tetragonal CsLi₃S₂ (cesium lithium sulfide) (space group P-4m2, No. 115) | optB88-vdW | mean electron effective mass: 0.40 electron masses
AgHgS (space group Ima2) | SCAN+rVV10 | mean electron effective mass: 0.45 electron masses
Ga2Al3PAs4 (space group Imm2) | HLE17 | mean electron effective mass: 0.12 electron masses
orthorhombic Li₃PSe₄ (space group Pmn2₁, No. 31), biaxially strained by -2.4% in the (010) plane, cell otherwise fixed | hybrid DFT (HSE06) (remark: doubtful) | mean electron effective mass: 0.60 electron masses
orthorhombic CH₃Cl₃Sn (space group Pnma, No. 62), sheared by +1.2% between the [001] and [010] axes | rVV10 | mean electron effective mass: 0.67 electron masses
Li8SnGeO8 (space group Amm2), +4.5% shear strain between [010] and [001] | mBJ | mean electron effective mass: 0.79 electron masses
monoclinic O₂Te (space group C2/c, No. 15) | rev-vdW-DF2 | mean electron effective mass: 0.46 electron masses
rhombohedral intermetallic CsLiTlBi (space group R3m, No. 160) | HSE12 | mean electron effective mass: 0.26 electron masses